First-principles data

| Compound | Symmetry | System | Theory | Result | expt. |
|---|---|---|---|---|---|
| (112̄0)-oriented ordered InP₀.₅Sb₀.₅ surface | R3m, No. 160 | t_film = 6.6 Å | RPBE | computed VBM–CBM gap 0.38 eV | - |
| (112̄0)-oriented Ge₆SiC surface | P3m1, No. 156 | t_film = 3.9 Å | PBE | average distance from each atom to its closest neighbor 2.210 angstrom; slab thickness d between the centres of the outermost atoms 2.807 angstrom; smallest interatomic separation 1.900 angstrom | - |
| HfTaNbC₃ | Imm2, No. 44 | point defect N_C (site 2 of 3), doped with 16.7% nitrogen | PBEsol | mean density of states in a window of roughly ±0.4 eV centred on EF 0.274 states/eV per atom | - |
| TiTaSi4 | F222 | (110) surface, 6.2 Å film | PBEsol | E_surf 2.75 J/m2 | - |
| Na2MgZnAs2 | P-4m2 | neutral Na-on-Mg antisite, under -2% of biaxial strain in the (001) plane, 24-atom cell, from the pure elements | PBEsol | formation energy 1.35 eV | - |
| Sn₂SiGeO₈ | P1, No. 1 | - | revPBE | atomic volume 19.4 Å3/atom | - |
| fluorite-type CoSi2 | Fm-3m | (110) surface, 7.5 Å film | PBEsol | E_vac − EF 5.03 eV | CoSi2 (Fm-3m): work function = 4.62 eV (polycrystal) |
| WV₃O₈ | Pmm2, No. 25 | point defect N_O (site 5 of 6), doped with 12.5% nitrogen | r²SCAN | mean density of states in a window of roughly ±0.4 eV centred on EF 0.284 states/eV per atom; spin polarisation near the Fermi level 84.23 %; total spin magnetic moment of the cell 3.973 Bohr magnetons; maximum spin magnetic moment on a single atom 1.368 Bohr magnetons | - |